Computed values

monoclinic YAu2Cu3O6 (C2/m, monoclinic), fixed YBi2Cu3O6 cell by r²SCAN → D(E) averaged from about 0.4 eV below to about 0.4 eV above E_F 0.588 states/eV per atom
rhombohedral BaCa2Ag2Ga2 (R-3m, rhombohedral) by r²SCAN → formation energy per atom -0.4 eV/atom
hexagonal Ti6Al3C2N (P6322, hexagonal), -1.5% (0001) biaxial strain by PBEsol → D(E) averaged from about 0.4 eV below to about 0.4 eV above E_F 0.421 states/eV per atom, energy difference ΔE with respect to the unstrained lattice 6.543 meV atom⁻¹, average in-plane stress (tensile positive) -4.932 GPa
monoclinic NaBiSn2O6 (C2/m, monoclinic) by MACE-MPA-0 (machine-learned potential) → softest optical mode frequency at q = 0 (negative if unstable) -73.99 1/cm
monoclinic Y4GaInN6 (C2/m, monoclinic) by r²SCAN → formation energy per atom -1.3 eV/atom
Mg2MnN3 (P-1), -2% uniaxial strain along [001] by PBEsol → volume per atom 12 Å³/atom
Hf3Zr3GaBi2 (P-62m) by r²SCAN → computed energy gap 0.0 eV
rhombohedral Cd2GaBiO6 (R3, rhombohedral) by HSE06 → conduction-band effective mass 0.18 m0
cubic Cs2ReCl6 (Fm-3m, cubic) by GW (G0W0 from r2SCAN) → median optical transition energy 12.04 eV
NaNi2Ga (P63/mmc) by r²SCAN → compression modulus 50 GPa
trigonal Hg2Cd4S3Se3 (P3m1, trigonal), -0.8% (0001) biaxial strain by evGW0@r2SCAN → computed direct gap E_g,dir 0.845 eV
triclinic C4I4S3 (P-1, triclinic) by LDA (remark: doubtful) → conduction-band effective mass 0.85 m0
γ′-TiCo3, ε_biax = +3% in the (110) plane, all other strains zero by LDA (remark: doubtful) → energy difference ΔE with respect to the unstrained lattice 33.87 meV atom⁻¹, average in-plane stress (tensile positive) 15.81 GPa
monoclinic HgAlInS2Te2 (C2, monoclinic) by PBEsol (remark: doubtful) → conduction-band effective mass 0.14 m0
5H-BaCrO3 (P-3m1) by r²SCAN (remark: not the ground state) → D(E) averaged from about 0.4 eV below to about 0.4 eV above E_F 0.454 states/eV per atom, spin polarization near the Fermi level 99.98 %, largest atomic spin magnetic moment 2.066 Bohr magnetons
monoclinic Mn2Pd3Ni (C2/m, monoclinic), uniaxial strain ∥ [010]: -1.6% by PET-OMat-S (machine-learned potential) → volume per atom 14 Å³/atom
tetragonal ZnB2GeN4 (I-42m, tetragonal) by r²SCAN → computed energy gap 3.4 eV
BeMg2SeTe2 (Imm2) by HSEsol → computed direct gap E_g,dir 2.405 eV, median optical transition energy 6.035 eV
Al4NP2Sb (P1) by HSE06 (remark: doubtful: it includes the strain energy of another functional's geometry) → formation energy per atom -0.5 eV/atom
monoclinic Cu2HgSnS2Se2 (C2, monoclinic) by r²SCAN → formation energy per atom -0.4 eV/atom
monoclinic Zr7Mn2 (C2/m, monoclinic) by PBEsol → volume per atom 19 Å³/atom
monoclinic As8SeS5Te6 (Pm, monoclinic) by vdW-DF-cx → harmonic average of the effective mass of holes over crystal directions 0.393 m0
orthorhombic CoTl2 (Fddd, orthorhombic) by BEEF-vdW → magnetic moment per atom 0.4 μB per atom
tetragonal LaAsSb (P4/nmm, tetragonal) by SevenNet-0 (machine-learned potential) → formation energy per atom -1.0 eV/atom